Computed values

compound, symmetry, system, method, result
SnSi6C7, R3m, +2% biaxial strain in the (11-20) plane, GGA-PBE, mean atomic volume 11.7 A^3/atom
In4GaAs5, Imm2, +2.25% shear strain between [010] and [100], r²SCAN, mean nearest-neighbour distance 2.570 Å; d_min(Ga–first shell) 2.463 Å; longest Ga bond length in the first coordination shell 2.521 Å
GaTa, P63/mmc, -, GGA-PBE, mean magnitude of the group velocity on the Fermi surface 3.550 10⁵ m/s
Ga5ScN6, P3m1, -, PET-OMAD-S+D3(BJ) (machine-learned potential), mean atomic volume 11.6 A^3/atom
MgZnBiI, P3m1, -, LDA, ΔEf -0.20 eV/atom
WTiO4, P-421m, +1.5% biaxial strain in the (001) plane, GGA-PBEsol, mean atomic volume 11.0 A^3/atom
Rh3Te8, R-3, "-2.25% uniaxial strain along [1-100], other dimensions held", GGA-PBE, electronic DOS in a window of about ±0.4 eV centered on the Fermi energy 0.336 states/eV per atom
Cu3In2AlO6, C2/m, "+4.5% biaxial strain in the (010) plane, other dimensions held", GGA-PBEsol, energy relative to the unstrained structure 56.10 meV/atom; half-trace of the in-plane stress tensor (compression negative) 15.07 GPa